Simulation summary

We ran r²SCAN on a Ga atom (neighbours O at 1.90, 1.91 and 1.97 Å; nearest metal Zn at 2.87 Å; 4.04 Å from the defect) with the most spin in its sphere at an O vacancy holding one H (charge 0; as H on metal; the missing O was bonded to 2 Ga and 1 Zn; nearest metals Ga at 1.8 Å, Ga at 1.8 Å, Zn at 2.2 Å, Ga at 3.0 Å and Zn at 3.1 Å) in amorphous Ga-Zn oxide (Ga:Zn = 2:1) (remark: not checked against measurements; a learned potential made the glass; this method's Ga and In couplings were 30 to 70% too small in two measured radicals; the isotropic part lacks core polarization; this form is never the stable one in HSE06) and found that its ⁶⁹Ga isotropic hyperfine coupling constant is 4060 MHz, its smallest-magnitude ⁶⁹Ga A-tensor principal value is 3984 MHz, its ⁶⁹Ga HFC tensor principal value of intermediate magnitude is 3985 MHz and its principal ⁶⁹Ga hyperfine coupling constant of largest magnitude is 4211 MHz.
We ran HSE06 on r2SCAN geometries on a Ga atom (neighbours O at 1.85 and 1.88 Å; H at 1.71 Å; nearest metal Ga at 3.01 Å; 1.71 Å from the defect) with the most spin in its sphere at an O vacancy holding one H (charge 0; as H on metal; the missing O was bonded to 3 Ga; nearest metals Ga at 1.9 Å, Ga at 2.2 Å, Ga at 2.3 Å, Ga at 3.0 Å and Ga at 3.5 Å) in amorphous Ga₂O₃ (remark: not checked against measurements; a learned potential made the glass; this method's Ga and In couplings were 30 to 70% too small in two measured radicals; the isotropic part lacks core polarization; this form is never the stable one in HSE06) and found that its ⁶⁹Ga isotropic hyperfine coupling constant is 4361 MHz, its smallest-magnitude ⁶⁹Ga A-tensor principal value is 4279 MHz, its ⁶⁹Ga HFC tensor principal value of intermediate magnitude is 4283 MHz and its principal ⁶⁹Ga hyperfine coupling constant of largest magnitude is 4519 MHz.